Computed values

| crystal | space group | case | method | remark | result |
|---|---|---|---|---|---|
| K3Ag3As2 | R-3m | - | PET-MAD-S 1.6 (machine-learned potential) | - | formation energy per atom -0.4 eV/atom |
| cubic NiSn<sub>2</sub> | Fm-3m | - | r2SCAN | doubtful: the k-mesh, or the interpolation on it, may be too coarse | density of electronic states g(E) within roughly 0.4 eV on either side of the Fermi level 0.425 states/eV per atom |
| trigonal HfPb<sub>2</sub>O<sub>6</sub> | P-31m | - | r2SCANh | - | calculated E<sub>gap</sub> 2.3 eV |
| orthorhombic NbPt<sub>2</sub> | Immm | -0.8% equibiaxial strain in (001) | PBEsol | without LO-TO splitting | highest Γ-point phonon frequency 207 cm-1 |